{"formula": "amorphous In2O3", "case": "O atom (neighbours In at 2.06 Å (which has 6 O), In at 2.07 Å (5 O), In at 2.23 Å (6 O)), defect-free, quenched sample 4", "xc": "r2SCAN meta-GGA", "remark": "not checked against measurements; a learned potential made the glass", "initial-state O 1s core-level binding energy shift relative to the O average in the defect-free film [eV]": -0.26}
{"formula": "clean Ge(100)-p(2×2) with buckled dimers", "case": "one impact of a neutral 25 eV Ar atom, incident along the normal, on a line that passes 0.78 Å from Ge 3.0 Å below the top and 1.28 Å from Ge 4.4 Å below the top, slab at 0 K, at the moment of the greatest force on the projectile", "xc": "PBEsol on r2SCAN geometries", "remark": "not checked against measurements; one trajectory, not a mean", "potential energy U, with U = 0 for the slab at rest and the projectile infinitely far away [eV]": 12.46}
{"formula": "splitting of an adsorbed H₂ molecule into 2 H adatoms on O-precovered Ru(0001), O coverage 11.8 nm⁻²", "case": "simulation cell of 1.02 nm² in the surface plane", "xc": "rev-vdW-DF2", "remark": "not checked against measurements; a stray imaginary mode, so a lower structure may lie near", "energy of reaction with all species adsorbed separately [eV]": -0.21}
{"formula": "isolated system of one neutral neon atom and one neutral barium atom", "case": "lowest state found, E(AB) − E(A) − E(B)", "xc": "scalar-relativistic PBE0", "remark": "not checked against measurements", "interaction energy ΔE_int at 2 Å [eV]": 2.283, "interaction energy ΔE_int at 2.2 Å [eV]": 1.087, "interaction energy ΔE_int at 2.4 Å [eV]": 0.549, "interaction energy ΔE_int at 2.6 Å [eV]": 0.310, "interaction energy ΔE_int at 2.8 Å [eV]": 0.196, "interaction energy ΔE_int at 3 Å [eV]": 0.134}
{"formula": "zinc-blende SiC (3C, F-43m) containing 7.6×10²⁰ P atoms/cm³ in place of 1.56% of the Si atoms", "case": "periodic neutral impurities, r2SCAN lattice of the undoped host, spin-orbit coupling neglected", "xc": "TASK on r2SCAN geometries", "remark": "the same calculation in HSE06 missed its lab check", "Fermi energy referenced to the VBM [eV]": 2.403, "m*_opt (electrons) [m₀]": 0.324, "ω_p (unscreened) [eV]": 1.79}
{"formula": "MoSi₂ (molybdenum disilicide)", "sg": "I4/mmm", "case": "C11b-type, stress-relaxed [001] tensile test, constant hydrostatic P = 8 GPa, stress and strain referenced to the unstretched crystal at P", "xc": "RPBE", "true stress at 1% elongation [GPa]": 4.88, "true stress at 2.5% elongation [GPa]": 11.5, "true stress at 5% elongation [GPa]": 20.5, "true stress at 7.5% elongation [GPa]": 27.3, "true stress at 10% elongation [GPa]": 32.3}
{"formula": "4H-SiC", "sg": "P63mc", "case": "Au on Si's site, on the 2b site with 4 C neighbours at a mean 1.89 Å", "xc": "HSE06 hybrid DFT", "remark": "a charge may not be stable", "maximum stable charge state [e]": 2}
{"formula": "a-InGaZnO₄ slab with 6.9 surface OH per nm²", "case": "reaction Mo(CO)6 → Mo(CO)5* + CO, lateral cell area: 1.16 nm²", "xc": "optB88-vdW//r2SCAN+rVV10", "remark": "not checked against measurements; one patch of a glass that a learned potential made; the slab has a lower form", "ΔE_rxn (separated reactants → adsorbed products) [eV]": -0.22, "E(separated products) − E(separated reactants) [eV]": -0.01, "byproduct desorption energy, E_des [eV]": 0.22}
{"formula": "tetragonal germania", "xc": "r2SCAN+rVV10", "remark": "this method missed its lab check", "calculated electronic band gap [eV]": 2.47, "measured": "band gap 4.68 eV (rutile)"}
{"formula": "the asymmetric 55.9° tilt grain boundary about [110], (-1 1 11)/(-7 7 5) in fcc Cu", "xc": "r2SCAN + Landauer transport", "remark": "this method missed its lab check; a lower structure may exist; a form of nearly equal energy has another resistance", "resistance-area product [fΩ m²]": 0.135, "R̄ [%]": 13.2, "Landauer–Büttiker conductance per unit area [×10¹⁵ S/m²]": 0.9712}
{"formula": "the gas-phase dissociative ionization e⁻ + MoSCl2 → MoCl2⁺ + S + 2 e⁻", "xc": "B2GP-PLYP-D3(BJ)//ωB97X-D3(BJ)", "remark": "not checked against measurements; spin-contaminated", "E_th (thermochemical, 0 K) [eV]": 13.32}
{"formula": "Cu₂O(100) with a bridging OH density of 5.6 nm⁻², as a model of the native oxide on Cu", "case": "reaction Mo(CO)6 → Mo(CO)5* + CO, lateral cell area: 1.43 nm²", "xc": "optB88-vdW//r2SCAN+rVV10", "remark": "r2SCAN+rVV10 missed its lab check on barriers", "activation energy E_a referenced to the adsorbed state [eV]": 1.04, "transition-state energy referenced to the reactants at infinite separation [eV]": 0.47}
{"formula": "SiO₂ (silicon dioxide)", "sg": "P3₁21", "case": "low-quartz structure, stretched by the same strain along both in-plane axes of (0001), thickness free to change", "xc": "DFT (PBEsol)", "true stress averaged over the two in-plane directions at ε_biax = 8% [GPa]": 7.22, "true stress averaged over the two in-plane directions at ε_biax = 10% [GPa]": 9.95, "true stress averaged over the two in-plane directions at ε_biax = 12% [GPa]": 12.7, "true stress averaged over the two in-plane directions at ε_biax = 14% [GPa]": 15.3, "true stress averaged over the two in-plane directions at ε_biax = 16% [GPa]": 18.0, "true stress averaged over the two in-plane directions at ε_biax = 18% [GPa]": 20.5}
{"formula": "Ta(OH) + Cl⁻ channel of DEA to gaseous TaCl(OH)", "xc": "PBE0-D3(BJ)//ωB97X-D3(BJ)", "remark": "not checked against measurements; a ground state's spin is unsure", "E_th (thermochemical, 0 K) [eV]": 1.81}
{"formula": "isolated system of one neutral arsenic atom and one neutral tellurium atom", "case": "lowest state found, E(AB) − E(A) − E(B)", "xc": "scalar-relativistic ωB97M-V", "remark": "not checked against measurements; the basis may hold a barely bound electron too tightly", "interaction energy ΔE_int at 0.4 Å [eV]": 4877.1}
{"formula": "borophosphosilicate glass with three B and two P to 14 Si (modelled as Si28B6P4O75)", "case": "reaction P-O + NH3 → P-NH2 + H-O of one molecule with one P-O bond, at one 1.58 Å bond picked for a low transition state and for a low product, with the attacked P bonded to 4 O, and the leaving O to 1 P and 1 Si at an angle of 122° to the bond", "xc": "rev-vdW-DF2 on r2SCAN+rVV10 geometries", "remark": "the same calculation in r2SCAN+rVV10 missed its lab check on reaction energies; the glass is a bond-switching model; other bonds change too", "reaction energy ΔE referenced to the isolated molecule and the bare glass, negative if favorable [eV]": -0.57}
{"formula": "amorphous In-Ga oxide (In:Ga = 1:1)", "case": "O atom (of a hydroxyl; neighbours Ga at 1.96 Å (which has 5 O), In at 2.09 Å (6 O); H at 1.008 Å; 1.01 Å from the defect) at interstitial H (charge +1; as a hydroxyl; nearest metals Ga at 2.5 Å, Ga at 2.7 Å, In at 2.7 Å, In at 2.7 Å and Ga at 2.8 Å)", "xc": "r2SCAN ΔSCF", "remark": "a learned potential made the glass; without the cell's charged background, about 0.2 eV higher per unit of positive charge", "O 1s core-level shift (CLS) from the mean O binding energy in the pristine film [eV]": 1.12}
{"formula": "InAl7N8", "sg": "Cm", "case": "As on Al's site, an ordered alloy, on the 2a site with 4 N neighbours at a mean 1.91 Å", "xc": "r2SCAN with HSE06 band edges", "remark": "a charge may not be stable", "lowest stable charge state [e]": -2}
{"formula": "solid Si4O4Cl8 (SMILES Cl[Si]1(Cl)O[Si](Cl)(Cl)O[Si](Cl)(Cl)O[Si](Cl)(Cl)O1)", "case": "crystal of discrete molecules packed in P1̄, 1 f.u. in the primitive cell", "xc": "rev-vdW-DF2", "average Si–Cl bond length [Å]": 2.030, "average Si–O bond length [Å]": 1.623, "smallest intermolecular Cl–Si separation [Å]": 3.91, "shortest nonbonded Cl...Cl distance between molecules [Å]": 3.55, "smallest intermolecular Cl–O separation [Å]": 3.53}
{"formula": "dipolar dissociation (DD) channel e⁻ + SnH(OH)₂ → H⁻ + [Sn(OH)₂]⁺ + e⁻ (gas phase)", "xc": "B2GP-PLYP-D3(BJ)//ωB97X-D3(BJ)", "remark": "not checked against measurements", "E_th (thermochemical, 0 K) [eV]": 9.76}
{"formula": "clean Si(001)-2×1 with rebonded SB steps", "case": "reaction SiH2Cl2(g) → SiHCl2* + H* (dissociative adsorption) at two neighbouring rebonded atoms at a step's foot (bare Si and bare Si), 4.73 nm² cell", "xc": "HSE06-D3(BJ)//r2SCAN+rVV10", "remark": "not checked against measurements; the steps were kept buckled, though a level form with spins is lower in some methods", "adsorption energy before reaction (negative if bound) [eV]": -0.84}
{"formula": "amorphous Al2O3 on amorphous InGaZnO4", "case": "O atom (bonded to 1 Ga at 1.87 Å, 2 Zn at 2.04 to 2.17 Å and 1 In at 2.17 Å; 3.5 Å from the defect's centre; 4.1 Å into the amorphous InGaZnO4 from the interface) at interstitial H (charge +1; 4.7 Å into the amorphous InGaZnO4 from the interface) in a stack", "xc": "PBEsol ΔSCF on HSE06 geometries", "remark": "atoms' shifts narrowly missed their lab check; one small model of the interface; includes a wider rearrangement of the stack; not converged with the cell's size", "XPS binding-energy shift of O 1s from the same atom's defect-free value [eV]": 0.37, "O 1s binding-energy shift excluding final-state screening, vs. the same atom with no defect [eV]": 0.39}
{"formula": "tetragonal (P42/nmc) ZrO2 with Mg on 3.12% of the cation sites and compensating vacancies on 1.56% of the O sites", "case": "clamped to the polar phase's (111) plane at -2% biaxial strain, in its own lowest orientation, one quasi-random Zr31MgO63 cell", "xc": "r2SCAN+rVV10", "remark": "not checked against measurements", "ε_∞ (mean)": 5.02}
{"formula": "IrF₂* → IrF* + F* on Ir(111)", "xc": "optB88-vdW//rev-vdW-DF2", "remark": "the same calculation in rev-vdW-DF2 missed its lab check", "intrinsic activation energy of the surface step, from the adsorbed reactant [eV]": 0.13}